Simulation summary

Task: estimate the r²SCAN with spin–orbit coupling result for n-type carriers in Ge2La6S14Zn (P3).
Answer: highest power factor over relaxation time (900 K) 21 ×10¹⁰ W/(m K² s)

Q: What does r2SCAN meta-GGA give for GaIn3Sn3 (P-1)?
A: The energy above hull is 83 meV/atom.